Calculations on Rb₂(CO₂)₂(C₂O₄) (space group C2/m) with HSE06 yield a high-frequency dielectric constant of 1.94, a frequency of the lowest Γ-point optical mode of -45 cm⁻¹ and a max. Gamma-point phonon frequency (incl. LO/TO splitting) of 2444 cm⁻¹.